DFT results

With HSE06, we obtain for interstitial H next to interstitial H in HfO2 [Pca21] (charge +1, spin 1/2, about C1 symmetry, nucleus: Hf with 7 O at 2.13 to 2.21 Å and 1 H at 2.45 Å, 2.59 Å from the atom with the most spin) (remark: hardly checked against measurements for such a metal; this charge is never the stable one; the electron may be partly the host's own; the orbital term is left out, and may be large; the isotropic part lacks core polarization) an isotropic component of the ¹⁷⁷Hf hyperfine tensor of -0.72 MHz and a ¹⁷⁷Hf anisotropic hyperfine parameter b (A∥ = a + 2b) of 10.5 MHz.